Calculations on a (1 0 0)-oriented surface of CoLaSi [No. 129] (film 4.0 angstroms in thickness) with PBEsol yield a mean distance to the closest neighbouring atom of 2.274 Å, a slab thickness between the outermost nuclei of 2.117 Å and a separation of the closest pair of atoms of 2.226 Å.

With LDA, we obtain for a freestanding sheet of Bi2Sb2SeTe5 [No. 6] (layer number N = 1) (remark: doubtful) a harmonic average of the effective mass of holes over crystal directions of 0.572 m₀.

Calculations on a (0 0 1)-oriented surface of Co3Ir2 [No. 71] (film 12.9 angstroms in thickness) with LDA yield a magnetization M of 1.03 μB/atom.

With PBE, we obtain for Na4Br3Cl [No. 221] a modulus of rigidity (Hill average) of 11.77 GPa, an E_VRH of 29.58 GPa, an alloy formation enthalpy from the Fm-3m parent compounds NaCl and NaBr of 7.955 meV atom⁻¹, a Poisson's ratio (Hill) of 0.257, an isotropic aggregate VP of 3.530 km/s and a polycrystalline shear wave velocity of 2.019 km/s.